DFT results

HSE06+D3(BJ) predicts that a sheet of Mo5S3Se7 [Cm] (2 layers) has an average electron effective mass of 0.44 m_0. mBJ predicts that AlGaMgSe3Te [P1] (remark: doubtful) has an average electron effective mass of 0.30 m_0. DFT-LDA gives Mg2O8Sn5Zn [Pmm2] an average electron effective mass of 0.53 m_0. rev-vdW-DF2 predicts that Al2As5B2Ga [R3m] (remark: doubtful: the gap is so narrow that the bands may be inverted) has an average electron effective mass of 0.22 m_0. DFT (PBEsol) gives Al2As2Ga3N3 [C2] an average electron effective mass of 0.12 m_0. DFT-LDA predicts that H2ILa [R-3m] has an average electron effective mass of 2.00 m_0. HSE06 hybrid DFT gives an atomically thin sheet of molybdenum ditelluride (MoTe2) [P-6m2] (number of layers: 1) an average electron effective mass of 0.45 m_0. LAK gives an atomically thin sheet of lead(II) oxide (PbO) [Pnma] (2-layer-thick film) an average electron effective mass of 0.32 m_0. DFT (PBEsol) predicts that Cs2MgBr4 [I4/mmm] has an average electron effective mass of 0.35 m_0. AM05 predicts that PbSb2O6-type calcium metaantimonate has an average electron effective mass of 0.41 m_0. TM gives SSc4Se3Te2 [Cm] (remark: doubtful) an average electron effective mass of 0.47 m_0. r2SCAN meta-GGA predicts that CdSnTe4Zn2 [I-4] has an average electron effective mass of 0.23 m_0. N12 gives an atomically thin sheet of vanadium pentoxide (V2O5) [P2_1/c] (number of layers: 1) an average electron effective mass of 0.83 m_0. rev-vdW-DF2 gives OSiY [R-3m] an average electron effective mass of 0.69 m_0. HISS predicts that C7Sn [P-43m] has an average electron effective mass of 0.44 m_0. HISS predicts that ordered Rb0.8K0.2H [R-3m] (remark: doubtful) has an average electron effective mass of 0.49 m_0.